[SOGGA] PbAgTeF (P4/nmm): c13 = 51.69 GPa, c33 = 65.04 GPa, c44 = 29.09 GPa, Poisson's ratio (Voigt–Reuss–Hill average) = 0.336, polycrystalline longitudinal sound velocity = 3.205 km s⁻¹, aggregate shear-wave velocity VS = 1.594 km s⁻¹
[HSE] Pt2PdSi2 (P4/mbm): theoretical band gap = 0.00 eV
[PET-OMat-S+D3(BJ) (machine-learned potential)] ordered Hg0.8Zn0.2Se0.8Te0.2 (Imm2): formation energy = -0.21 eV atom⁻¹
[MS-B86bl] Sn4PbHgSe6 (C2/m): mean atomic volume = 27.2 Å³/atom
[PET-OMat-S (machine-learned potential)] Cr4Cu2CN (Pmm2): mean atomic volume = 10.8 Å³/atom
[SCAN] β-zirconium monosilicide, +0.75% uniaxial strain along [100]: DOS within ~0.2 eV of EF = 0.254 states/eV per atom, mean Fermi velocity ⟨vF⟩ = 4.996 10⁵ m/s
[r²SCAN] CrAsS2 (C2/m): mean atomic volume = 19.3 Å³/atom
[HSE] RuCo2PtRh2Al6 (Pmm2): formation energy = -0.96 eV atom⁻¹
[r²SCAN] PbBi3Fe3TiO12 (R3): net magnetization = 0.75 μB per atom
[HSEsol] PtBr2I2 (Cmmm): theoretical band gap = 0.92 eV
[MACE-MPA-0 (machine-learned potential)] Ta2Sb2SO (P-1): formation energy = -0.79 eV atom⁻¹
[r²SCAN] MnCo2In (Fm-3m), on the lattice of MnCo2Al: c12 = 265.1 GPa, c44 = 187.0 GPa, maximum local spin moment = 3.004 μB, Poisson's ratio (Voigt–Reuss–Hill average) = 0.326, polycrystalline longitudinal sound velocity = 6.678 km s⁻¹, aggregate shear-wave velocity VS = 3.397 km s⁻¹
[optB86b-vdW] Sc2Sn3 (Immm) (remark: doubtful: it includes the strain energy of another functional's geometry): formation energy = -0.48 eV atom⁻¹
[GGA-PBEsol] La2S2HF (P-6m2): Debye temperature from elastic constants = 385.7 K
[r²SCAN+D3(BJ)] InPTe (C2/m): mean atomic volume = 28.7 Å³/atom
[GGA-PBEsol] Mo5Cr (C2/m), +1% uniaxial strain along [010]: DOS within ~0.2 eV of EF = 0.658 states/eV per atom, energy relative to the unstrained structure = 1.813 meV/atom, uniaxial stress (tension positive) = 3.945 GPa